LDA run on wz-AlN:Be,Sn with 4.17% Be and 4.17% Sn as percentages of all cation sites, fully relaxed, single Al44Be2Sn2N48 SQS (remark: not checked against measurements) finished: a-axis lattice parameter = 3.093 angstrom, c lattice parameter = 4.956 angstrom
LDA run on polar Pca2₁ phase of ZrO2 with 6.25 cat.% Er and compensating vacancies on 1.56% of O sites, (001) film, biaxial strain ε = +2%, one quasi-random cation arrangement in a Zr30Er2O63 cell (remark: not checked against measurements) finished: a-axis lattice parameter = 5.324 angstrom, lattice constant b = 5.131 angstrom, c lattice parameter = 4.990 angstrom